At the DFT-HSE06 level, a neutral Zn vacancy (site 1 of 3) in Cd3HgZn3S7 (R3m) (42-atom cell) (remark: doubtful: the moment doesn't fit the electron count, so bands are partly filled on this k-mesh) shows a theoretical largest energy gap near the Fermi level of 1.278 eV, a theoretical energy gap between occupied and unoccupied states of 0.000 eV, a net μ_spin per cell of 1 Bohr magnetons and a max. atomic spin moment m_s of 0.414 Bohr magnetons. At the DFT-HSE06 level, the (11-20) surface plane of rhombohedral YHfN2 (R-3m, no. 166) (4.9 Å film) shows a mean density of states in a window of roughly ±0.2 eV centred on E_F of 0.417 states/eV per atom. According to DFT-HSE06, a Zr-for-La substitution (site 3 of 3) in monoclinic BaLa5Sb6 (C2/m, no. 12) (1 in 15) has a mean density of states in a window of roughly ±0.4 eV centred on E_F of 0.299 states/eV per atom. At the DFT-PBEsol level, the (110) surface plane of cubic Cs2PtF6 (cesium hexafluoroplatinate(IV)) (Fm-3m, no. 225) (6.3 Å film) shows an E_surf of 0.14 J/m². According to DFT-HSE06, a neutral Sr-on-Ba antisite in Ba3SrAu4 (Im-3m) (32-atom cell) has a mean density of states in a window of roughly ±0.4 eV centred on E_F of 0.659 states/eV per atom. At the DFT-HSE06 level, the (11-20) surface of Cd4ZnS4Se (R3m) (6.1 Å film) shows a mean nearest-neighbor separation of 2.441 angstrom, a geometric slab thickness excluding atomic radii of 4.395 angstrom and a minimum interatomic distance of 2.261 angstrom. At the LAK level, orthorhombic Ni4Zn3Ge (Fmmm, no. 69) shows an atomic volume of 12.3 Å3/atom. At the DFT-HSE06 level, orthorhombic SrCa3FePtO8 (Amm2, no. 38) shows a max. atomic spin moment m_s of 3.564 Bohr magnetons. At the r2SCAN+D3(BJ)-ATM level, trigonal Y2CuAl3 (P3m1, no. 156) shows an atomic volume of 20.4 Å3/atom. At the DFT (LDA) level, Bi substituting for Cu in Cu2HgSiSe4 (Pmn21) (1 in 8) (remark: doubtful: it includes the strain energy of another functional's geometry) shows a substitution energy E_sub of 2.14 eV. At the DFT-r2SCAN level, a neutral Y-on-Pd antisite (4-fold site) in tetragonal Y2Pd3CuGa4 (P-4m2, no. 115) (30-atom cell) shows a mean radial displacement of the defect's first coordination shell (positive outward) of 0.260 angstrom and a largest atomic shift in the host crystal of 0.300 angstrom. At the r2SCAN+rVV10 level, a Ru-for-Sb substitution in rhombohedral Sb2Se2Te (R-3m, no. 166) (1 in 14) (remark: doubtful) shows a substitution energy E_sub of 0.44 eV.